{"compound": "(010) 180° DW in polar Pca21-phase HfO2", "system": "with the tetragonal pattern kept and the polar layers in register", "method": "PBEsol", "remark": "not checked against measurements", "E_DW [mJ/m²]": 394.3, "coherent domain-wall motion barrier per step, with O kept in its cation tetrahedron [mJ/m²]": 71.2, "polarization change across the domain wall, O staying in its cation tetrahedron [μC/cm²]": 108.7}